Formula  Case  Functional  Remark  Harmonic wavenumber (intensity-weighted mean) [cm-1]
α-cristobalite SiO2(101) with 4.9 F per nm²  band of the Si-F stretch of F bonded to Si (mixed with the motion of the slab's own bonds; 8 modes per cell), 1.6 nm² cell  rev-vdW-DF2  such values missed their lab check in r2SCAN+rVV10  940